According to r2SCAN+U, O$_{20}$SrTi$_{11}$ (space group #2) has a V/N of 11.2 Å^3/atom.
According to r2SCAN+U, Gd$_{2}$O$_{5}$V (space group #33) has a ΔE$_{f}$ of -3.33 eV/atom.
According to r2SCAN+rVV10, FeGePdS$_{4}$Sn (space group #1) has a ΔE$_{f}$ of -0.34 eV/atom.
At the r2SCAN+rVV10 level, PdIn2SiSe6 (space group P-1) shows a formation energy ΔE$_{cp}$ relative to the most competing phases of 17 meV per atom.
According to r²SCAN, Ag$_{6}$CoSn (space group #157) has a max. atomic moment of 1.69 μB and a magnitude of the spin polarisation of the Fermi-level density of states of 2 %.
According to r²SCAN, MnNiAs (space group P63mc) has a max. atomic moment of 3.91 μB, a spontaneous magnetization of 1.13 T, a magnitude of the spin polarisation of the Fermi-level density of states of 57 % and an E(lowest non-FM order) − E(FM) of 67 meV per magnetic atom.
According to r²SCAN, CuSi$_{2}$W (space group #12) has a calculated bandgap energy of 0.00 eV.
According to r²SCAN, Mg$_{2}$PdPt (space group #225) has a ρ of 9.35 g cm⁻³, a formation energy ΔE$_{cp}$ relative to the most competing phases of 6 meV per atom, a cohesive energy of the solid of 4.12 eV/atom and a density of states at the Fermi level of 0.33 per eV per atom.
According to r²SCAN, Nb$_{2}$O$_{5}$Zr (space group #14) has a magnetic moment per atom of 0.00 μB/atom.
At the r2SCAN+U+rVV10 level, MnO$_{7}$RuS (space group #2) shows a ΔE$_{f}$ of -1.44 eV/atom.
According to r2SCAN+rVV10, Hf6AlP2 (space group P4/ncc) has a V/N of 18.2 Å^3/atom.
According to r²SCAN, BaTa$_{3}$Zn$_{5}$ (space group #183) has a ρ of 9.85 g cm⁻³, a formation energy ΔE$_{cp}$ relative to the most competing phases of 136 meV per atom, a cohesive energy of the solid of 3.74 eV/atom and a density of states at the Fermi level of 0.54 per eV per atom.
According to r²SCAN, TiTa7Fe4Ir6Sn8 (space group R3m) has a max. atomic moment of 2.22 μB, a spontaneous magnetization of 0.00 T, a magnitude of the spin polarisation of the Fermi-level density of states of 0.00 % and an E(lowest non-FM order) − E(FM) of -87 meV per magnetic atom.
At the r²SCAN level, FeMn$_{3}$NbTi (space group #186) shows a ΔE$_{f}$ of -0.06 eV/atom.
According to r²SCAN, Mo7N24 (space group Im-3m) has a ρ of 3.04 g cm⁻³, a formation energy ΔE$_{cp}$ relative to the most competing phases of 256 meV per atom, a cohesive energy of the solid of 5.03 eV/atom and a density of states at the Fermi level of 0.02 per eV per atom.
At the r2SCAN+U level, Ca$_{4}$O$_{5}$Ti (space group #166) shows a max. atomic moment of 1.29 μB, a spontaneous magnetization of 0.00 T and an E(lowest non-FM order) − E(FM) of -103 meV per magnetic atom.